Co2NiCu (space group R3m, rhombohedral); r2SCAN; fractional change in magnetic moment per fractional change in volume 0.57; modulus of hydrostatic compression 202 GPa
SmMnSi (space group P4/nmm); r2SCAN (remark: 4f moments left out); fractional change in magnetic moment per fractional change in volume 0.55; modulus of hydrostatic compression 80.6 GPa
RbEu(NH2)3 (space group C2/c); r2SCAN; fractional change in magnetic moment per fractional change in volume -0.05; modulus of hydrostatic compression 9.3 GPa
MgMnCu4Ga2 (space group P4/mmm); r2SCAN; fractional change in magnetic moment per fractional change in volume 0.37; modulus of hydrostatic compression 113 GPa
Sr4AuO6 (space group R-3c, rhombohedral); r2SCAN; fractional change in magnetic moment per fractional change in volume 0.07; modulus of hydrostatic compression 98.3 GPa
Sr2Mn3As2O2 (space group I4/mmm, tetragonal); r2SCAN; fractional change in magnetic moment per fractional change in volume 0.34; modulus of hydrostatic compression 66.8 GPa
La6FeGe2 (space group P-62m, hexagonal); r2SCAN; fractional change in magnetic moment per fractional change in volume 1.23; modulus of hydrostatic compression 47.8 GPa
LaHf2Sn (space group Cmcm, orthorhombic); r2SCAN; fractional change in magnetic moment per fractional change in volume -0.26; modulus of hydrostatic compression 74.2 GPa
Ca2NiRhSi2 (space group P-4m2, tetragonal); r2SCAN; fractional change in magnetic moment per fractional change in volume 0.94; modulus of hydrostatic compression 66.3 GPa
Hf2VS4 (space group C2/m, monoclinic); r2SCAN; fractional change in magnetic moment per fractional change in volume 1.03; modulus of hydrostatic compression 86.4 GPa
Sr2YCr3O8 (space group P4/mmm, tetragonal); r2SCAN+U; fractional change in magnetic moment per fractional change in volume 0.20; modulus of hydrostatic compression 147 GPa
Ba2NiPdSb2 (space group P-6m2, hexagonal); r2SCAN+rVV10; fractional change in magnetic moment per fractional change in volume 0.82; modulus of hydrostatic compression 56.0 GPa
WNi6Rh (space group I4/mmm, tetragonal); r2SCAN; fractional change in magnetic moment per fractional change in volume 3.16; modulus of hydrostatic compression 238 GPa
Sr6Ti3MoO14 (space group Pmm2, orthorhombic); r2SCAN+U; fractional change in magnetic moment per fractional change in volume 0.63; modulus of hydrostatic compression 154 GPa
Sr2La2Cu3FeO10 (space group Pbam, orthorhombic); r2SCAN+U; fractional change in magnetic moment per fractional change in volume 0.42; modulus of hydrostatic compression 144 GPa
MnV3S6 (space group P6322, hexagonal); r2SCAN; fractional change in magnetic moment per fractional change in volume 1.68; modulus of hydrostatic compression 57.3 GPa